Ni$_{2}$Co$_{2}$Nb$_{3}$Ta in I4mm (SL with (m, n) = (1, 1)) was studied in HISS, where its volume equals 14.1 Å³ per atom.
Ni$_{3}$Co$_{2}$Fe$_{3}$Mo$_{2}$ in Pm (SL with (m, n) = (1, 1)) was studied in r²SCAN (remark: doubtful), where its volume equals 11.9 Å³ per atom.
Nb$_{4}$C$_{3}$ in R-3m was studied in HSE, where its volume equals 12.3 Å³ per atom.
Ru$_{3}$WTi$_{2}$Ta$_{2}$ in P4mm (SL with (m, n) = (2, 2)) was studied in r²SCAN, where its volume equals 15.4 Å³ per atom.
Within GGA-PBEsol, cubic perovskite NbCaO$_{3}$ is found to have a volume of 12.6 Å³ per atom.
SnPdCu in I4/mmm was studied in r²SCAN, where its volume equals 16.6 Å³ per atom.
Within GGA-PBEsol, HfZrIr3Ni3 in Pmmm (2 + 2 superlattice) is found to have a volume of 14.0 Å³ per atom.
ZnAgPd$_{2}$ in P4/mmm was studied in SOGGA11, where its volume equals 15.8 Å³ per atom.